Computed values

Within DFT (PBEsol), orthorhombic zinc metatitanate (ZnTiO3) in Imma (remark: doubtful) is found to have a CBM effective mass of 0.83 m₀.
Within DFT (PBEsol), a two-dimensional crystal of gallium selenide (GaSe) is found to have a CBM effective mass of 0.15 m₀.
Experimentally, GaP (F-43m) has an electron mass of 0.254 m_e (n-type, cyclotron mass, B along [100], pulsed-field cyclotron resonance). Within PBE+D3, gallium phosphide (GaP) (-1% [110] uniaxial strain) (remark: doubtful) is found to have a CBM effective mass of 0.31 m₀.
Within PBE+D2, aluminum nitride (AlN) ([0001] axis strained by +2%, remaining dimensions unchanged) is found to have a CBM effective mass of 0.29 m₀.
Within DFT (PBE), Hf3ZrO8 in Pmm2 is found to have a CBM effective mass of 0.91 m₀.
Within DFT-LDA, rhombohedral InSbSe3 in R3m ((0001) plane strained biaxially by +1.5%, remaining dimensions unchanged) is found to have a CBM effective mass of 0.30 m₀.
Within DFT (PBE), tetragonal Ba3ZrTi2O9 in P4mm is found to have a CBM effective mass of 0.64 m₀.
rhombohedral AlB3N2P2 in R3m was studied in DFT (PBEsol), where its CBM effective mass equals 0.40 m₀.
rhombohedral BiInSe2Te in R3m was studied in DFT-LDA (remark: doubtful: the gap is so narrow that the bands may be inverted), where its CBM effective mass equals 0.18 m₀.
Within DFT (PBEsol), MgZnO2 in Cm (+1% biaxial strain in the (010) plane) is found to have a CBM effective mass of 0.26 m₀.
rhombohedral ScBi2AlO6 in R3 was studied in PW91, where its CBM effective mass equals 0.55 m₀.
trigonal ZrSiC2 in P3m1 ((0001) biaxial strain, ε = -1.6%) was studied in r2SCAN+D3(BJ)-ATM, where its CBM effective mass equals 0.72 m₀.
As measured, AlAs (F-43m) has an electron mass of 0.71 m_e (low temperature). wurtzite aluminum arsenide was studied in DFT (r2SCAN) (remark: doubtful), where its CBM effective mass equals 0.31 m₀.
Within PBE+D3(BJ), monoclinic CdPbO2 in P21/m (cell parameters taken from CdSnO2) is found to have a CBM effective mass of 0.30 m₀.
In the lab, TiO2 (anatase, I41/amd) at ambient pressure shows an electron mass of 1 m_e (single crystal). cubic titanium dioxide (TiO2) in Fd-3m (external pressure of 3 GPa) was studied in MS2, where its CBM effective mass equals 0.97 m₀.
Within DFT (r2SCAN), orthorhombic KLaTi2O6 in Pmm2 is found to have a CBM effective mass of 0.65 m₀.